We ran PBE+U on orthorhombic Sr2LaFe4O8 in Cmmm, No. 65 and found that its ΔEf is -2.31 eV atom⁻¹.

We ran DFT (LDA) on monoclinic MnVNP in Cc, No. 9 (+1.6% biaxial strain in the (001) plane, other dimensions held) (remark: doubtful: the average over energy may be far from the value at the Fermi level itself, and can even change the other way) and found that its DOS near EF (about ±0.4 eV) is 0.795 states/eV per atom.

We ran DFT (r2SCAN) on hexagonal iron monoantimonide (FeSb) in P63/mmc, No. 194 (spins alternating (0001) planes) and found that its total magnetic moment per atom is 0.00 Bohr magnetons per atom.

When CoNi3SiPb3 in Pm is calculated with DFT (r2SCAN), the DOS near EF (about ±0.2 eV) is 0.465 states/eV per atom.

We ran DFT (LDA) on CoAu2Ag in Pmm2 and found that its DOS near EF (about ±0.2 eV) is 1.149 states/eV per atom, its average electron speed at the Fermi level is 2.573 10⁵ m/s, its electron spin polarization in an energy window around EF is -72.70 % and its maximum atom-resolved spin moment is 1.764 μ_B.

When Zn4GeSiO8 in I-4 (+1% uniaxial strain along [110]) is calculated with DFT (r2SCAN), the volume is 11.7 Å^3/atom.

We ran DFT (PBE) on a sheet of TaWS4 (+3% biaxial strain in its plane) and found that its mean nearest-neighbour distance is 2.458 angstrom, its z_max − z_min of the atomic positions is 3.075 angstrom, its shortest Ta–neighbor distance in the first coordination shell is 2.483 angstrom and its d_max from Ta to its first coordination shell is 2.510 angstrom.

We ran MACE-MPA-0 (machine-learned potential) on tetragonal LiTlSnSb2 in P-4m2, No. 115 and found that its volume is 36.0 Å^3/atom.

We ran DFT (PBE) on tetragonal RhNiAl2 in P4/mmm, No. 123 and found that its ΔEf is -0.85 eV atom⁻¹.

We ran GFN1-xTB (tight binding) on wurtzite gallium arsenide (+1.5% biaxial strain in the (0001) plane, other dimensions held) and found that its minimum optical phonon frequency ω_min at the Γ point (imaginary modes negative) is 48.63 cm-1.

When monoclinic silver chromium disulfide (AgCrS2) in C2/m, No. 12 (-1.2% biaxial strain in the (001) plane) is calculated with DFT (PBEsol), the total magnetic moment per atom is 0.00 Bohr magnetons per atom.

We ran DFT (PBE) on ScNbB4 in Pmmm and found that its volume is 9.5 Å^3/atom.

When CuAl2-type AgIn2 is calculated with DFT (r2SCAN), the DOS near EF (about ±0.2 eV) is 0.402 states/eV per atom.

We ran DFT (PBEsol) on orthorhombic zinc metasilicate (ZnSiO3) in Ibam, No. 72 and found that its computed energy band gap is 3.43 eV.

When cubic KMoAl2F6 in Fm-3m, No. 225 (on the lattice of KMoTl2F6) is calculated with HSE06@PBE, the computed energy band gap is 1.52 eV.

We ran DFT (LDA) on TiTaN2 in P-6m2 and found that its volume is 9.7 Å^3/atom.